DFT results

Task: estimate the hybrid DFT (HSE06) result for a defect pair of a tungsten dopant on a hafnium site and a sulfur dopant on an oxygen site in m-hafnium oxide (charge -1, spin 3/2, on the O site with 3 Hf at a mean 2.08 Å, about C1 symmetry, nucleus: O with 1 W at 2.08 Å and 3 Hf at 2.08 to 2.19 Å, 2.08 Å from the atom with the most spin).
Answer: isotropic hyperfine interaction with the oxygen-17 nucleus -0.85 MHz, anisotropic part b of the ¹⁷O hyperfine interaction (A∥ = a_iso + 2b) 1.87 MHz, eQV_zz/h at the ¹⁷O nucleus -1.37 MHz, η 0.32, integrated spin magnetization in the atom's Voronoi volume 0.111 electrons and atomic p spin population ρ_p (PAW sphere) 0.034 electrons

Task: estimate the DD-PBE0 on HSE06 geometries result for Fe on Si's site in zinc-blende SiGe [F-43m] (an ordered alloy, charge 0, spin 2, about C3v symmetry, nucleus: Ge with 4 Si at 2.39 to 2.40 Å, 6.06 Å from the atom with the most spin, mean of 6 alike) (remark: the isotropic part lacks core polarization).
Answer: isotropic hyperfine coupling A_iso of the ⁷³Ge nucleus -1.44 MHz and ⁷³Ge axial hyperfine parameter b (defined by A∥ = a + 2b) -0.28 MHz

Q: What does HSE06 on r2SCAN geometries give for an O atom (bonded to 2 Ga and 1 Zn at 1.83 to 1.99 Å) in amorphous In-Ga-Zn-O (In:Ga:Zn = 1:4:1) (pristine, quenched model 6) (remark: such values missed their lab check; a learned potential made the glass)?
A: The ¹⁷O quadrupole coupling C_Q (eQV_zz/h) is 5.86 MHz.

Q: What does PBEsol ΔSCF on r2SCAN+rVV10 geometries give for a surface Ga atom (bonded to 4 O; level with the adsorbate-free surface's top heavy atom; one of 2 alike) beside intact adsorbed HCOOH on clean (010) surface of β-Ga2O3 (adsorption density 0.73 nm⁻²) (remark: its lab check passed, but had no case like this; the surface is metastable, as it has a lower form; its calibration, in a metal, may not carry over; at best metastable, as a reacted form is lower; a bond of the surface opens)?
A: The Ga 2p3/2 binding energy (referenced to the vacuum level of the adsorbate-free surface, calibrated to one measured line) is 1123.00 eV.

Q: What does DD-r2SCAN give for a selenium dopant on an oxygen site in zinc oxide (total magnetization (μB): 1 for q = +1, 0 for q = 0) (remark: such values missed their lab check)?
A: The E_em^vert (e⁻ capture, initial q = +1) is 1.98 eV, the vertical optical transition energy for electron ionization at q = 0 is 3.21 eV, the vertical PL energy, valence band hole captured by the defect at q = 0 is 0.14 eV and the Franck-Condon photoionization energy for hole release from charge +1 is 1.37 eV.

Q: What does r2SCAN+rVV10//rev-vdW-DF2 give for the reaction Rh(hfac)(CO)2* → Rh(CF3C(O)CC(CF3)O)(CO)2* + H* on Rh(211) precovered with 5.6 O per nm² (1.78 nm² cell, hfac: hexafluoroacetylacetonate) (remark: the same calculation in rev-vdW-DF2 missed its lab check on clean surfaces' barriers; the slab's lower magnetic state isn't used)?
A: The activation energy from the adsorbed reactant is 1.41 eV and the E_a,app (from the gas-phase reactant) is -1.34 eV.

Q: What does HSE06 on r2SCAN geometries give for Si3Ge (space group P-4m2) in which Tl replaces 6.25% of the Ge atoms (7.5×10²⁰ cm⁻³) (ordered alloy phase, periodic dopants in the neutral charge state, undoped r2SCAN lattice vectors, spin-orbit effects omitted) (remark: not checked against measurements)?
A: The Fermi level position below the valence band maximum of the undoped host at the same hole concentration with a jellium background is 0.295 eV.

Q: What does DFT (r2SCAN) give for a Zn atom (bonded to 4 O; 3.58 Å from the defect) at interstitial H (charge -1; as H on metal; nearest metals In at 1.8 Å, In at 2.0 Å, Zn at 2.9 Å, Zn at 3.1 Å and In at 3.4 Å) in amorphous indium-zinc oxide (2:1 In:Zn) (remark: such values missed their lab check; a learned potential made the glass; usually not the lowest form at this charge)?
A: The ⁶⁷Zn quadrupolar coupling constant C_Q is 20.5 MHz and the quadrupole asymmetry parameter η is 0.26.